{"formula": "gas-phase reaction CH3C(CH3)NH → CH3C(CH3)N + H", "xc": "ωB97M-V//PBE0-D3(BJ)", "remark": "not checked against measurements", "reaction enthalpy at 298 K [kJ/mol]": 377.3}